Computed values

InGaZnO$_{4}$ in the amorphous state, In atom (neighbours O at 2.08, 2.10, 2.16, 2.20 and 2.25 Å; nearest metal Ga at 2.92 Å; 5.0 Å from the defect) at an O vacancy (charge +1; the missing O was bonded to 3 In; nearest metals In at 1.9 Å, In at 2.0 Å, In at 2.2 Å, Zn at 3.1 Å and In at 3.2 Å) by HSE06 on r²SCAN geometries (remark: not checked against measurements; a learned potential made the glass; it may ionize in a larger cell; this method's Ga and In couplings were 30 to 70% too small in two measured radicals; the isotropic part lacks core polarization; this form is never the stable one in HSE06) -> isotropic ¹¹⁵In hyperfine coupling 119 MHz, principal ¹¹⁵In hyperfine value (smallest in size) 117 MHz, principal ¹¹⁵In hyperfine value (middle in size) 118 MHz, principal ¹¹⁵In hyperfine value (largest in size) 123 MHz